First-principles data

crystal & system & theory & remark & core-level N 1s binding energy (from the vacuum level, calibrated to one measured line) [eV] & core-level N 1s binding-energy shift (relative to N bonded to 3 H in gaseous NH3) [eV] \\
\hline
gaseous (N,N'-diisopropylacetamidinato)copper dimer ([Cu(iPr-amd)]2) & N atom (bonded to 2 C and Cu; one of 4 alike), isolated gas-phase molecule & PBEsol ΔSCF on r2SCAN+rVV10 geometries & its lab check passed, but lacked some of these elements & 403.17 & -2.35 \\